TaSbO4 in Cc
functional: r2SCAN
compression modulus: 101 GPa

trigonal Sc2Zr3Te6 in #164
functional: r2SCAN+rVV10
compression modulus: 66 GPa

tetragonal LuCoC in #131
functional: r2SCAN
compression modulus: 145 GPa

trigonal K3NaNi4Si4O14 in #149
functional: r2SCAN+U
compression modulus: 139 GPa